Crystal  Space group  Method  Remark  Energy of mixing from WMoO6 and WCrO6 in the Imma structure [meV/atom]
W2CrMoO12  Imm2  LAK  doubtful: it includes the strain energy of another functional's geometry  4.446